| compound | system | functional | remark | activation enthalpy at 298 K (from separated reactants, doublet path) [kJ/mol] |
|---|---|---|---|---|
| gas-phase abstraction Sc(acac)3 + CH3 → Sc(CH3C(O)CHC(CH2)O)(acac)2 + CH4 | acac: acetylacetonate | ωB97M-V//ωB97X-D3(BJ) | this method missed its lab check on activation energies | 36.6 |